DFT results

- glassy InGaZnO₄, O atom (bonded to 1 In and 2 Ga; to 1 In, 2 Ga and 1 Zn without the defect; 2.75 Å from the defect) at an O vacancy holding two H (charge 0; as two H on metals; the missing O was bonded to 1 In, 1 Ga and 1 Zn; nearest metals Ga at 1.9 Å, Zn at 2.3 Å, In at 2.5 Å, Ga at 2.8 Å and Ga at 3.1 Å): HSE06 on r2SCAN geometries (remark: such values missed their lab check; a learned potential made the glass; includes a lasting rearrangement of the glass) ¹⁷O quadrupolar coupling constant C_Q 3.48 MHz